{"formula": "SiSSe", "sg": "No. 156", "case": "atomically thin sheet, 2 layers", "xc": "r2SCAN+D3(BJ)", "remark": "doubtful", "ionization potential [eV]": 6.2}